Simulation summary

Crystal  Symmetry  System  Functional  Volume [Å³/atom]
Sb2S2Te  I4/mmm  -  DFT (PBEsol)  24.6
Hf5SiN8  I-4  -  DFT (PBEsol)  12.7
Ga3NSe3  P-62m  at 3 GPa  PET-OMat-S+D3(BJ) (machine-learned potential)  23.2
WHfSi2O8  Imm2  -  DFT (PBEsol)  9.8
TiCo6Al6  P6/mmm  -  DFT (PBEsol)  12.5
TiTa  Pmmn  -  DFT (PBEsol)  17.3
Hf4PdCd  C2/m  uniaxial strain ∥ [010]: -1%  DFT (PBE)  20.7
ScAgC2  P4/nmm  2 GPa  DFT (LDA)  12.0
YFeTe3  Pm-3m  -  DFT (PBE)  27.5
Nb4C2PS  P-6m2  +2.4% biaxial strain parallel to (0001)  DFT (PBE)  14.1
GaAlAsSb  R3m  at 1 GPa  DFT (PBE)  26.3
Cu2IrGa  Fm-3m  at 20 GPa  DFT (LDA)  11.6
Rb2MoHgF6  Fm-3m  -  SevenNet-l3i5 (machine-learned potential)  23.1
ZnCd3S4  P-43m  -  MACE-MPA-0 (machine-learned potential)  24.6
GeSiO4  Cmmm  uniaxial strain ∥ [010]: +3%  PET-MAD-S 1.6 (machine-learned potential)  8.8
Ga4PAs3  P3m1  -  DFT (PBE)  23.3